{"formula": "La2Ni2Ga", "sg": "Immm, no. 71", "xc": "r2SCAN", "G-modulus [GPa]": 25, "Young's modulus [GPa]": 67}
{"formula": "KY4In2N3", "sg": "R-3m, no. 166", "xc": "PBEsol", "G-modulus [GPa]": 39, "Young's modulus [GPa]": 99}
{"formula": "LuCu3O6", "sg": "C2/m, no. 12", "xc": "r2SCAN+U+rVV10", "G-modulus [GPa]": 55, "Young's modulus [GPa]": 146}
{"formula": "Sc6Sn7Cl32", "sg": "P-3", "xc": "r2SCAN+rVV10", "G-modulus [GPa]": 6, "Young's modulus [GPa]": 17}